Computed values

compound; symmetry; method; remark; formation enthalpy [eV per atom]
InGaS3; R3m; BEEF-vdW; -; -0.55
Pb4CdTe5; C2/m; LDA; doubtful: it includes the strain energy of another functional's geometry; -0.33
Hf7NbC2N2; Pmm2; MACE-MPA-0 (machine-learned potential); -; -0.95
Cu2CaSiSSe3; Cm; PET-OMat-S (machine-learned potential); -; -0.73
TaPd6Bi; P4/mmm; PBEsol; -; -0.37
YNiPb2; Cmcm; r2SCAN; -; -0.25
MgMn2B2; I4/mmm; MACE-MPA-0 (machine-learned potential); -; -0.11
Ba2CaS3; P-3m1; SevenNet-0+D3(BJ) (machine-learned potential); -; -2.25
carbon dioxide (CO2); Fm-3m; r2SCAN; doubtful: it includes the strain energy of another functional's geometry; 2.49
NiRuAl3; Cmmm; HSE06; doubtful: it includes the strain energy of another functional's geometry; -0.68
LaZn2In; Pmma; PET-OMat-S (machine-learned potential); -; -0.39
Co2PtSiGe; Amm2; PET-OMat-S (machine-learned potential); -; -0.19
Hf3SnSe7Te; P3m1; optB88-vdW; doubtful: it includes the strain energy of another functional's geometry; -1.11
ScAgZn6; P4/mmm; HSE06; doubtful: it includes the strain energy of another functional's geometry; -0.15
CoPdS2; P-6m2; RPA@r²SCAN; -; -0.19
HfVPd10; C2/m; r2SCAN; -; -0.42